Computed values

| Crystal | Symmetry | System | Method | Remark | Result |
|---|---|---|---|---|---|
| tungsten molybdenum oxide W$_{2}$MoO$_{9}$ | No. 65 | - | r²SCAN | doubtful | reciprocal of the direction-averaged inverse hole effective mass 1.859 m_0 |
| InAl3P4 | P3m1 | +3% biaxial strain in the (11-20) plane | CHGNet 0.3.0 (machine-learned potential) | - | volume per atom 22 A^3/atom |
| ordered WS$_{1.2}$Se$_{0.8}$ | No. 8 | (001) biaxial strain, ε = -2.4% | r²SCAN+D3(BJ) | - | electron effective mass m* 0.53 m_0 |
| InSbSe3 | R3m | +1.5% biaxial strain in the (0001) plane | MACE-MPA-0+D3(BJ) (machine-learned potential) | without LO-TO splitting | highest optical phonon frequency at Γ 209 cm^-1 |
| ordered WSe$_{1.5}$Te$_{0.5}$ | No. 156 | uniaxial ε_[11$\bar{2}$0] = -3%, ε$_{⊥}$ = 0 | rev-vdW-DF2 | - | mean nearest-neighbour (NN) spacing 2.566 Å; shortest W–neighbor distance in the first coordination shell 2.533 Å; maximum distance from W to its first-shell neighbors 2.725 Å |
| Al$_{4}$TeSe$_{2}$S | No. 156 | - | PBE+D3(BJ) | - | C$_{13}$ 10.02 GPa; C$_{33}$ 36.79 GPa; C$_{44}$ 9.28 GPa; Poisson's ratio (Voigt–Reuss–Hill average) 0.246 |
| Au2Cu2InSb | I4mm | - | MACE-MPA-0 (machine-learned potential) | - | ΔH$_{f}$ -0.1 eV/atom |
| inverse spinel SnMg$_{2}$O$_{4}$ | No. 74 | [010], [001] shear strain component = +3% | rigid-ion Morse (force field) | - | total energy per atom referenced to zero strain 2.936 meV atom⁻¹; shear stress 2.698 GPa |